* Al1 W2 (001) surface [Fmmm], 19.6 Å thick film: DFT-r2SCAN work function Φ 5.71 eV
* Hg1 Mg1 O6 Si2 [R3]: r2SCAN+D3(BJ) (remark: doubtful: it includes the strain energy of another functional's geometry) formation energy from the elements -2.40 eV/atom
* Cl3 Lu1 [C2/m]: PBE+D3(BJ) highest Γ-point phonon frequency of the simulation cell 264.6 1/cm
* C3 Si12 Sn1 [P3m1]: DFT-PBE (remark: doubtful: it includes the strain energy of another functional's geometry) formation energy from the elements 0.30 eV/atom